Simulation summary

rev-vdW-DF2 on rescaled r2SCAN+rVV10 geometries gives (10-10) cleavage of boron nitride (BN) (space group P63/mmc) (layered hexagonal structure, cut between atomic planes 1.44 Å apart, with B and N outermost on both sides, reconstructed in a cell of 2.50 × 13.05 Å) (remark: not checked against measurements; the clean faces are a reconstruction, which may need heat to form; may depend on the slab's thickness; the slab may have begun to change phase, so it may depend on the thickness) a relaxed work of separation (both faces together, for the lowest structure found in r2SCAN+rVV10) of 3.44 J/m².
PW6B95-D3(BJ)//ωB97X-D3(BJ) gives the reactant complex of the gas-phase abstraction TaH3Cp2 + Cl → TaH2Cp2 + HCl (doublet) (remark: not checked against measurements; strong spin-orbit coupling is left out) a H − H(separated reactants) at 298 K of -37.8 kJ mol⁻¹.
HSE06 on r2SCAN geometries gives a Zn atom (bonded to 4 O; 3.17 Å from the defect) at interstitial H (charge -1; as H on metal; nearest metals Zn at 1.8 Å, In at 1.8 Å, Zn at 3.2 Å, Ga at 3.4 Å and Ga at 3.7 Å) in a-InGaZnO (In:Ga:Zn = 4:1:1) (remark: such values missed their lab check; a learned potential made the glass; usually not the lowest form at this charge; includes a lasting rearrangement of the glass) a ⁶⁷Zn NMR quadrupolar coupling parameter C_Q of -30.0 MHz.
PBEsol ΔSCF on r2SCAN+rVV10 geometries predicts that a surface N atom (bonded to 2 Si, and to Ru of the adsorbate; 0.2 Å below the adsorbate-free surface's top heavy atom) beside intact adsorbed RuCp2 on bare (0001) β-Si3N4 (coverage 0.67 per nm²) (remark: its lab check passed, but had no case like this; the surface is metastable, as it has a lower form; partly dissociated, with a bond stretched by over 18%) has a BE(N 1s) relative to E_vac of the surface prior to adsorption (single-line experimental calibration) of 402.91 eV and a XPS chemical shift of N 1s from the substrate component of 0.09 eV.
HSE06 on r2SCAN geometries predicts that InSb (F-43m) at a substitutional S doping level of 9.0×10²⁰ cm⁻³ (Sb-site dopant fraction x = 6.25%) (periodic array of neutral dopants, at the undoped r2SCAN+rVV10 lattice, no spin-orbit coupling) (remark: this method missed its lab check) has a theoretical band gap change of the undoped host at the same electron concentration in a jellium background of -0.036 eV.
HSE06 gives B on C's site next to vanadium (V, which isn't a vacancy) on Si's site in 4H-SiC (space group P63mc) (4H polytype, charge -1, spin 1/2, on the quasi-cubic site of C and the quasi-cubic site of Si, about Cs symmetry, nucleus: V with 3 C at 1.97 to 1.98 Å and 1 B at 2.00 Å, part of the defect and with the most spin) (remark: transition-metal guests' couplings missed their lab check; a mean over unlike nuclei or directions; sensitive to the k-mesh; the orbital term is left out, and may be large) an isotropic hyperfine constant a_iso of vanadium-51 of -57.3 MHz and an A_dip(⁵¹V) (A∥ = A_iso + 2A_dip) of -86.0 MHz.
PBEsol on r2SCAN geometries gives Ga(Si) in tantalum disilicide (TaSi2) (space group P6222) (remark: not checked against measurements) a solution energy of Ga relative to bulk Ga and bulk Si of 0.45 eV.
HSE06 gives a nearest-neighbor S(O)–Mg(Hf) pair in monoclinic hafnium dioxide (space group P21/c) (charge +1, spin 1/2, on the O site with 3 Hf at a mean 2.08 Å, about C1 symmetry, nucleus: O with 1 S at 1.61 Å, 2 Hf at 2.15 to 2.31 Å and 1 Mg at 2.47 Å, 1.61 Å from the atom with the most spin) (remark: this charge is never the stable one) a principal component of A(¹⁷O) with the smallest absolute value of 8.52 MHz, an oxygen-17 hyperfine interaction tensor eigenvalue with the middle absolute value of 10.1 MHz, a largest-magnitude principal value of the ¹⁷O hyperfine tensor of -51.9 MHz and a core spin-polarisation contribution to A_iso(¹⁷O) of 15.9 MHz.
PBEsol ΔSCF on r2SCAN+rVV10 geometries gives a surface Ga atom (bonded to 3 As, and to O of the adsorbate; 0.6 Å below the adsorbate-free surface's top heavy atom) beside intact adsorbed H2O on pristine In0.5Ga0.5As (110) facet (coverage 0.69 per nm²) (remark: its lab check passed, but had no case like this; the alloy is an ordered stand-in; its calibration, in a metal, may not carry over) a BE(Ga 2p3/2) relative to E_vac of the surface prior to adsorption (single-line experimental calibration) of 1121.78 eV.
ωB97M-V/SMD//B3LYP-D4 gives HO2⁻-mediated Si–H bond oxidation of the SiGe model cluster SiH(GeH3)(OH)–H in aqueous solution (3 further explicit waters, etchant at 1 mol/L, multistep oxidation) (remark: this method missed its lab check; the change with temperature is unreliable; probably too high, as this functional overestimates saddles with a long O-O bond) an effective activation Gibbs energy at 80 °C (maximum rise above the lowest preceding minimum, reactants included) of 64.3 kJ mol⁻¹ and a log₁₀(k_TST/s⁻¹) per bond (80 °C, [etchant] = 1 M) of 3.4.
r²SCAN gives an O atom (bonded to 1 In and 3 Zn; 3.78 Å from the defect) at interstitial H (charge +1; as a hydroxyl; nearest metals Zn at 2.3 Å, Zn at 2.4 Å, Zn at 2.5 Å, Zn at 2.6 Å and Zn at 3.1 Å) in amorphous In-Zn-O with In:Zn = 1:5 (remark: such values missed their lab check; a learned potential made the glass) a ¹⁷O quadrupolar coupling constant C_Q of 1.59 MHz and an asymmetry parameter of the nuclear quadrupole interaction of 0.79.
ωB97X-D3(BJ) predicts that the gas-phase oxidative addition NbHCp2 + HCl → NbH2Cp2Cl (remark: the path may end in a higher isomer of the product) has a ΔSr(T = 298 K, P = 1 bar) of -164.8 J/(mol K) and a ZPE contribution to the enthalpy of reaction of 15.6 kJ mol⁻¹.
detailed balance with unit sticking on optB88-vdW//rev-vdW-DF2 predicts that Al(CH3CH(CH2)CH3)2(Me-amd) adsorbed on Al-terminated NiAl(100) (Me-amd: N,N'-dimethylacetamidinate) (remark: the same calculation in rev-vdW-DF2 missed its lab check on binding energies; some starts fell apart, so it may be short-lived) has a log10(kd/s⁻¹) for desorption at 200 °C of -11.8, a log10(kd/s⁻¹) for desorption at 300 °C of -5.9 and a log10(kd/s⁻¹) for desorption at 400 °C of -1.7.
binary-encounter-Bethe (BEB) theory on G0W0 levels//ωB97X-D3(BJ) gives gaseous ZrMeF3 (name: trifluoro(methyl)zirconium) (remark: not checked against measurements) an electron-impact TICS at 12 eV of 0.138 Å², an electron-impact TICS at 15 eV of 0.539 Å², an electron-impact TICS at 20 eV of 2.59 Å², an electron-impact TICS at 30 eV of 5.86 Å², an electron-impact TICS at 50 eV of 9.02 Å² and an electron-impact TICS at 70 eV of 10.2 Å².
ωB97M-V/C-PCM//B3LYP-D4 predicts that Si cluster model Si(SiH3)3-H undergoing Si-H oxidation by H2O2 in water (1 further explicit water, etchant at 1 mol/L, multistep oxidation) (remark: this method missed its lab check; the change with temperature is unreliable) has a log₁₀(k_TST/s⁻¹) per bond (80 °C, [etchant] = 1 M) of -12.8.
RPBE predicts that a Si dangling bond (backed by three O) near the interface of SiO2 on Si(001) (model 3) (3.6 Å into the amorphous SiO2 from interface 2, total charge 0, reaction: Si• + H2O → Si-OH + H) (remark: one path at one site in one model; the bonds that change differ from those named; not checked against measurements) has a ΔETS vs. DB⁰ + H2O(g) of 0.50 eV.
r2SCAN+rVV10 predicts that initially bare (111)-oriented Cu2O after a surface uptake of 9.7 × 10¹⁴ HBr/cm² (1.24 nm² cell) (remark: a rebuilt layer, which a real surface needn't reach) has a mean net atomic charge (Bader) before modification, surface O that gains 1 added H neighbors of -1.08 e, a ⟨q_Bader⟩ after modification, surface O coordinated by 1 added H of -1.19 e, a mean O–Cu back-bond length before modification, for back bonds that stay intact, surface O bonded to 1 of the added H of 1.801 Å and an average backbond length to Cu after the modification for surface O bound to 1 of the added H (intact backbonds only) of 1.893 Å.
collision-limit rate theory on ωB97M-V//ωB97X-D3(BJ) predicts that the ligand redistribution MoH2Cl3(g) + BH3(g) → MoH3Cl2(g) + BH2Cl(g) (remark: not checked against measurements; no saddle was found, and the real rate may be far lower; the pair may lose H2 instead) has an upper-bound log₁₀[k∞(100 °C)/(cm³ molec⁻¹ s⁻¹)] of -9.4, an upper-bound log₁₀[k∞(200 °C)/(cm³ molec⁻¹ s⁻¹)] of -9.4, an upper-bound log₁₀[k∞(300 °C)/(cm³ molec⁻¹ s⁻¹)] of -9.3 and an upper-bound log₁₀[k∞(400 °C)/(cm³ molec⁻¹ s⁻¹)] of -9.3.
r2SCAN+rVV10 predicts that a capacitor stack at 0 V (film: wurtzite Zn0.67Mg0.33O (0001), both electrodes: W-terminated WN (0001)) (8 cation planes thick, ordered alloy with zigzag chains of the rarer cation, NiAs-type WN strained to fit the film, single domain) (remark: not checked against measurements) has an average out-of-plane polar off-centering of cations relative to anions in the bulk of 0.61 Å.
PBEsol on r2SCAN+rVV10 geometries predicts that the short-circuited Pt/o-Hf0.5Zr0.5O2/Pt heterostructure (polar Pca2_1 phase, all layers (111)-oriented) (6 cation planes thick, ordered alloy, fcc Pt strained to fit the film, abrupt single-domain model, polarization counted from cubic fluorite, polarized from bottom to top, with one O vacancy just above cation plane 1 from the bottom (by its place in the cubic fluorite), on a site that is threefold in the bulk, one per 45 Å², neutral cell) (remark: not checked against measurements; an electrode reconstructed; the vacancy moved to another sort of site, and these values are for that one; includes a slide or shear of the stack) has an energy of vacancy formation (uncorrected, O2 reservoir at 0 K) of 2.33 eV.
r2SCAN ΔSCF gives a nearest-neighbor Si(Al)–Ga(Al) pair in corundum (aluminium oxide) (charge -1, atom: Si with 6 O at 1.79 to 1.86 Å, part of the defect) (remark: such values missed their lab check; the frozen core may make Si's shifts 10 to 20% too large) a Si 2p binding energy minus that of silicon substituting for aluminum in charge state +1 of -1.10 eV, a Si 2p initial-state CLS vs. Si_Al (q = +1) of -1.06 eV and a final-state contribution to the Si 2p core-level shift relative to Si on the Al site in charge state +1 of -0.04 eV.
r2SCAN+rVV10 with HSE06 band edges gives Ag(In) in indium(III) antimonide (InSb) (remark: a further charge may be stable; a charge may not be stable; this method missed its lab check) a lowest stable charge state of -2 e.
r2SCAN on HSE06 geometries gives a nearest-neighbor N(O)–Al(Si) pair in zircon-type hafnium orthosilicate (charge +3, spin 1/2, about C1 symmetry, nucleus: Al with 4 O at 1.70 to 1.81 Å, part of the defect, 2.91 Å from the atom with the most spin) (remark: the isotropic part lacks core polarization) an isotropic hyperfine parameter a for ²⁷Al of -0.36 MHz and a ²⁷Al anisotropic hyperfine constant b (A∥ = a + 2b) of 0.69 MHz.
r2SCAN+rVV10 predicts that an O vacancy near the interface of amorphous Al2O3 on single-layer MoS2 (3.7 Å into the amorphous Al2O3 from interface 1, total charge +1, reaction: H in the O vacancy → the vacancy + H on a nearby anion) (remark: one path at one site in one model; not checked against measurements) has an activation barrier in the forward direction of 3.05 eV, a reverse energy barrier of 0.22 eV and a reaction energy (negative = exothermic) of 2.83 eV.